formula & symmetry & system & functional & V/N [Å³/atom] \\
\hline
rhombohedral Pd$_{3}$Te$_{8}$ & R-3 & +2.4% [0001] uniaxial strain & DFT (r2SCAN) & 25.8 \\
orthorhombic CdSnSb$_{2}$ & Pmn2$_{1}$ & - & PET-OMat-S (machine-learned potential) & 36.5 \\